| compound | space group | case | functional | remark | result |
|---|---|---|---|---|---|
| the reaction Ru(C2H5)Cp(CO)2* → Ru(CH3CH)Cp(CO)2* + H* on Ru(10-15) | - | - | RPBE//rev-vdW-DF2 | - | energy barrier for the surface reaction from the adsorbed initial state 0.24 eV; E_TS − E(gas-phase reactant) -0.45 eV |
| BeCu | Pm-3m | slip by 1/2[1-11] on the (110) plane | RPBE on r2SCAN geometries | not checked against measurements | unstable SFE with both in-plane and out-of-plane relaxation 644 mJ/m² |
| Cp adsorbed on Rh(111) precovered with 7.9 CO per nm² | - | 1.01 nm² cell | RPBE//rev-vdW-DF2 | the same calculation in rev-vdW-DF2 missed its lab check on clean surfaces | formation energy w.r.t. CH4(g) + H2(g) 6.75 eV; E_ads − E_ads(clean surface), positive if weaker 1.21 eV |
| the reaction CH3CCCCH* + O* → CH2CCCCH* + OH* on Mo(110) | - | - | harmonic transition-state theory on optB88-vdW//rev-vdW-DF2 | the same calculation in rev-vdW-DF2 missed its lab check on barriers | log10 of the forward reaction rate per site in s⁻¹ at unit coverages and 200 °C -3.5; log10 of the forward reaction rate per site in s⁻¹ at unit coverages and 300 °C -0.6; log10 of the forward reaction rate per site in s⁻¹ at unit coverages and 400 °C 1.4; log10 of the reverse reaction rate per site in s⁻¹ at unit coverages and 300 °C 9.5 |
| Si(100)-(2×1), with one Cl on each dimer atom | - | etch step (*Ge)(*Si)SiCl2 + Cl(g) → (*Si)SiCl3 + *Ge• (Cl• breaking the Si-Ge back bond, from the Si side; once the site has reacted with 1 Cl2; Ge in place of one of the site's Si neighbours), 1.18 nm² cell | transition-state theory on r2SCAN+rVV10 | this method missed its lab check on barriers; includes the strain of a crowded layer; semilocal DFT tends to lower or remove radicals' barriers | log10 of the first-order rate constant in s⁻¹ for reaction of the adsorbed reactant at 25 °C 10.7; log10 of the first-order rate constant in s⁻¹ for reaction of the adsorbed reactant at 250 °C 11.3; log10 of the first-order rate constant in s⁻¹ for reaction of the adsorbed reactant at 600 °C 11.6 |
| slab model of the orthorhombic Pca21 ZrO2 (101) surface (free-standing, 8 cation layers) | - | polar axis c, with 1 × (O replaced by N on the positive face and H⁺ added on the negative face) per 37 Å² cell | r2SCAN+rVV10 | not checked against measurements | mid-film polar off-centering as a proportion of bulk, measured along the bulk off-centering direction 96 %; magnitude of the in-plane relative cation–anion displacement in the middle of the slab 0.188 Å; relative cation–anion displacement at the centre of the film (positive for cations shifted towards the positive surface) 0.207 Å |
| perovskite-type BaTiO3 with 2 Y and 1 vacancy, both on the Ba sublattice, per 8 formula units | - | lowest arrangement found, stress-free, space group P4mm, pseudocubic axes a ≤ b ≤ c | r2SCAN+rVV10 | this method missed its lab check; functionals give different forms of the perovskite cell; the cell is polar, so this may be a frozen ferroelectric's response | soft-mode frequency along the a axis 192 cm^-1; frequency of the b-polarised soft phonon 192 cm^-1; frequency of the c-polarised soft phonon 176 cm^-1; soft-mode fraction of the ionic dielectric constant along a 0.29; fractional soft-mode contribution to ε_ion along b 0.29; fraction of the c-axis ionic permittivity due to the soft mode 0.22 |
| gaseous tetrakis(trifluorophosphine)platinum (Pt(PF3)4) | - | P atom (bonded to 3 F and Pt; one of 4 alike), isolated molecule | PBEsol ΔSCF on r2SCAN+rVV10 geometries | its lab check passed, but lacked some of these elements | P 2p3/2 XPS binding energy on the vacuum scale with single-line experimental calibration 140.93 eV; P 2p3/2 binding energy shift relative to P bonded to 3 H in gas-phase PH3 3.89 eV |
| α-quartz SiO2 | P3221 | B on Si's site next to Sn on Si's site, charge -1 | r2SCAN | - | Bader charge of one O atom 4.2 Å from the defect center -1.62 e; Bader charge of one Si atom 4.6 Å from the defect center 3.22 e |
| melt-quenched amorphous InGaZnO4 (quench rate 3 K/ps) | - | Ga atom (neighbours O at 1.80, 1.82, 1.84 and 1.93 Å; nearest metal In at 2.98 Å; 2.61 Å from the defect) at interstitial H (charge 0; as H on metal; nearest metals Zn at 1.8 Å, Ga at 2.1 Å, Ga at 2.4 Å, Ga at 2.6 Å and Ga at 3.3 Å) | r2SCAN | a learned potential made the glass; the structure isn't a minimum in HSE06; this method's Ga and In couplings were 30 to 70% too small in two measured radicals; the isotropic part lacks core polarization; this form is never the stable one in HSE06 | isotropic ⁶⁹Ga hyperfine interaction A_iso -22.6 MHz; smallest-magnitude ⁶⁹Ga A-tensor principal value -21.9 MHz; ⁶⁹Ga HFC tensor principal value of intermediate magnitude -22.6 MHz; ⁶⁹Ga hyperfine tensor eigenvalue of greatest magnitude -23.3 MHz |
| gas-phase reaction [ZnH(OtBu)]2 → 2 ZnH(OtBu) | - | - | PBE0-D3(BJ) | not checked against measurements | dissociation enthalpy at 298 K 164.2 kJ/mol; reaction entropy at 298 K and 1 bar 185 J/(mol K) |
| gaseous MnS | - | name: manganese monosulfide | ωB97M-V without VV10//ωB97X-D3(BJ) | - | electric dipole moment 6.63 D |
| gas-phase reaction ZrCl4(NCMe) → ZrCl4 + MeCN | - | NCMe: acetonitrile | a collision-limit estimate on r2SCAN-D4//PBE0-D3(BJ) | not checked against measurements | log10 of an upper bound on the high-pressure rate constant in s⁻¹ at 200 °C 9.7; log10 of an upper bound on the high-pressure rate constant in s⁻¹ at 300 °C 11.0; log10 of an upper bound on the high-pressure rate constant in s⁻¹ at 400 °C 11.9 |
| clean AlN(10-10) | - | ordered monolayer of the thiol C8H18S (R-SH → RS* + H*, R = octyl, H* on a surface anion), 2.59 molecules per nm², 2 per cell | optB88-vdW on rev-vdW-DF2 geometries | this kind of calculation missed its lab check; such changes were mostly too negative | surface-dipole contribution to the work function change on coating (vacuum-level step, no band bending) -0.72 eV |
| the gas-phase dissociation HfCl4(CO)⁺ → HfCl4⁺ + CO | - | - | ωB97M-V//ωB97X-D3(BJ) | not checked against measurements | energy change on dissociation at 0 K 1.02 eV |
| ZrHfO4 | Pc | La_Hf–H_i, polar orthorhombic phase, Hf and Zr in alternate (001) planes, charge 0, C1 symmetry, local vibrational mode: the 2nd highest of 2, a bend or wag of H across its bond to O | PBEsol at r2SCAN's lattice | - | harmonic frequency ω 921 cm^-1 |
| gas-phase reaction TiBr4 + H2 → TiHBr3 + HBr | - | - | transition-state theory on r2SCAN-D4//PBE0-D3(BJ) | not checked against measurements; the saddle lies below the separated products | log10 k_eff (s⁻¹) per molecule at 100 Pa co-reactant pressure and 200 °C -14.4; log10 k_eff (s⁻¹) per molecule at 100 Pa co-reactant pressure and 300 °C -11.1; log10 k_eff (s⁻¹) per molecule at 100 Pa co-reactant pressure and 400 °C -8.7 |
| AlRu | Pm-3m | suspended (110)-oriented film, 1.9 nm in thickness,, 9 atomic layers, with 7.9 O atoms/nm² adsorbed in an ordered layer on the top face, 300 K, current along [001] | RPBE on rescaled r2SCAN geometries | not checked against measurements; functionals differ widely on its moments | ballistic conductance per unit width 28.1 G₀/nm; ballistic electrical conductance divided by cross-section area 1.13 ×10¹⁵ S/m²; Sharvin conductance per unit area relative to the bulk value 0.914; σ/σ_bulk in the constant relaxation time approximation with τ = τ_bulk 0.679; ballistic conductance normalized to the clean-film value in the same crystallographic direction 0.965 |
| NiAl (CsCl structure) Σ3 (111)[1-10] STGB containing S substituted for Al | - | 3.52 solute atoms per nm² | PBEsol + Landauer transport | the same calculation in r2SCAN missed its lab check on pure metals' clean boundaries; may not be converged | added area-specific resistance vs. the undoped boundary 0.438 fΩ m²; specific resistance 1.12 fΩ m²; average reflection probability R 54.8 %; conductance per area from the Landauer formula 0.4904 ×10¹⁵ S/m² |
| silicon dangling bond (three carbon neighbors) with added fluorine near the interface between SiO2 and the (1-100) face of 4H-SiC | - | 0.4 Å into the 4H-SiC from interface 2 | HISS | one site in one model; shallow levels aren't counted; a lower structure may be missing | stable charge state q for all Fermi levels in the 4H-SiC gap 0.00 e |
| a-HfO2 (6.7 OH/nm²) | - | reaction [C6H6N]* + HfI4 → I* + [C6H6N]HfI3 at a full inhibitor layer of aniline (bound by aniline + OH* → C6H6N* + H2O; 4.2 per nm²), less one molecule per cell,, 1.19 nm² cell, gas at 10 Pa | transition-state theory on ωB97M-V//r2SCAN+rVV10 | not checked against measurements; from a constrained structure, not a true saddle; in the adsorbed product the ligand only bridges to the surface; one patch of a glass that a learned potential made; the constraint may raise the top; with estimated vibrations | log₁₀ of the net reaction rate per surface site (s⁻¹) at 150 °C, side reactions ignored 1.6; log₁₀ of the net reaction rate per surface site (s⁻¹) at 250 °C, side reactions ignored 0.9; log₁₀ of the net reaction rate per surface site (s⁻¹) at 350 °C, side reactions ignored 0.5 |
| Si(001) with an overlayer of SiO2 (model 2) | - | Si atom (bonded to 1 O at 1.61 Å, 1 Cl at 2.26 Å and 2 Si at 2.39 to 2.40 Å; bonded to the added Cl; 1.5 Å into the Si from the interface) at a regular Si-Si bond with added Cl (charge +1; 1.5 Å into the Si from the interface) in a stack | PBEsol ΔSCF on HSE06 geometries | atoms' shifts narrowly missed their lab check; one small model of the interface; the named bond stays whole, and another breaks; the frozen core made Si's shifts 12% too large in test molecules | Si 2p binding energy minus its mean over interior atoms of the silicon without the defect 2.17 eV; ΔE_init(Si 2p) relative to the mean binding energy inside the defect-free Si 1.79 eV; final-state relaxation part of the Si 2p chemical shift vs. the average line inside defect-free silicon 0.38 eV |
| amorphous HfO2/amorphous InGa3Zn2O8 heterostructure | - | Hf atom (bonded to 7 O at 2.03 to 2.28 Å; 0.2 Å into the amorphous HfO2 from the interface) in a stack | r2SCAN ΔSCF on HSE06 geometries | atoms' shifts narrowly missed their lab check; one small model of the interface; the frozen core made Hf's shifts 21% too large in test molecules | Hf 4f binding energy shift relative to the average inside the amorphous HfO2 -0.45 eV |
| gaseous BMe2(AsH3) | - | name: (arsine)dimethylboron | r2SCAN-D4//ωB97X-D3(BJ) | not checked against measurements; the neutral has a lower form | ionisation energy (vertical) 5.99 eV; adiabatic ionization potential 5.54 eV; EA (adiabatic, to the rearranged anion) 3.22 eV |